4H-silicon carbide, pair made of silicon-site magnesium and silicon-site magnesium, 4H polytype, charge -1, spin 3/2, on the hexagonal site of Si and the quasi-cubic site of Si, about C1 symmetry, nucleus: C with 3 Si at 1.85 to 1.87 Å and 1 Mg at 2.17 Å, 3.52 Å from the atom with the most spin by DD-PBE0 on HSE06 geometries → isotropic ¹³C hyperfine coupling constant 12.6 MHz, anisotropic ¹³C HFC A_aniso (A∥ = A_iso + 2A_aniso) 15.9 MHz, integrated spin magnetization in the atom's Voronoi volume 0.499 electrons
diamond (carbon), pair made of a substitutional beryllium atom and a substitutional nitrogen atom, charge 0, spin 1/2, about Cs symmetry, nucleus: C with 4 C at 1.49 to 1.55 Å, 1.49 Å from the atom with the most spin by HSE → isotropic ¹³C hyperfine coupling constant -12.2 MHz, anisotropic ¹³C HFC A_aniso (A∥ = A_iso + 2A_aniso) 1.87 MHz, integrated spin magnetization in the atom's Voronoi volume 0.003 electrons, s contribution to the site's PAW-sphere spin magnetisation -0.002 electrons, net p-electron spin within the atom's projector augmented-wave sphere -0.002 electrons